DFT results

Q: What does rev-vdW-DF2 give for the (11-20) facet of NbZrCGe [No. 164] (8.1 Å thick film)?
A: The average DOS within approximately ±0.2 eV of the Fermi level is 0.552 states/eV per atom.

Task: estimate the r2SCAN result for aluminum at the zinc position in Zn4NiRh2 [No. 139] (1/16 substitution).
Answer: ΔE_sub -1.04 eV

Task: estimate the PBEsol result for plutonium at the uranium position in UH2O4 [No. 64] (1/8 substitution).
Answer: computed largest energy gap near the Fermi level 0.710 eV and computed highest occupied to lowest unoccupied eigenvalue gap 0.167 eV

Task: estimate the r2SCAN result for manganese at the titanium position in TiSi2 [No. 15] (1/10 substitution).
Answer: average DOS within approximately ±0.4 eV of the Fermi level 0.275 states/eV per atom, spin polarisation in the vicinity of the Fermi level 3.53 %, M_tot per cell 3.255 μB and max. atomic spin moment m_s 3.025 μB

Task: estimate the HSE06 result for the (0 1 0) facet of Mo5Ti3 [No. 12] (6.7 Å thick film) (remark: doubtful: it includes the strain energy of another functional's geometry).
Answer: surface energy 2.72 J/m^2

Task: estimate the PBEsol result for CoPdNi2 [R3m].
Answer: net magnetization 0.83 μB per atom

Q: What does r2SCAN give for a neutral hafnium-site vacancy in CrZr2HfN4 [No. 119] (32-atom simulation cell)?
A: The average outward relaxation of the first-neighbor shell around the defect is 0.104 Å and the maximum atomic displacement in the host lattice is 0.152 Å.

Q: What does HSE06 give for indium at the copper position in Cu2La2O5 [No. 55] (1/8 substitution) (remark: doubtful: it includes the strain energy of another functional's geometry)?
A: The ΔE_sub is -1.14 eV.